Simulation summary

Within DFT (r2SCAN), Te_Ag in chalcopyrite silver gallium sulfide (x_Te = 10%) is found to have a lattice constant a of 5.839 Å, a lattice constant c of 10.25 Å, a mean distance from the doped site to its 4 nearest neighbours of 2.877 Å and a change in volume per atom of 1.476 %.
Within DFT (r2SCAN), B_C in Si11C (No. 156) (site fraction 1/4) is found to have a lattice constant a of 3.714 Å, a lattice constant c of 18.65 Å, a mean distance from the doped site to its nearest neighbour of 2.017 Å and a change in volume per atom of 0.264 %.
Within DFT (r2SCAN), Ta substituting for Zr in a sheet of HfZrSnSe6 (1 in 4) is found to have a lattice constant a of 6.604 Å, a height between the outermost atoms of 3.156 Å, a mean distance from the doped site to its 6 nearest neighbours of 2.603 Å and a change in area per atom of -0.306 %.
Within DFT (r2SCAN), Cr_V in zircon-type yttrium orthovanadate (site fraction 1/8) is found to have a lattice constant a of 7.129 Å, a lattice constant c of 6.279 Å, a mean distance from the doped site to its 4 nearest neighbours of 1.694 Å and a change in volume per atom of -0.090 %.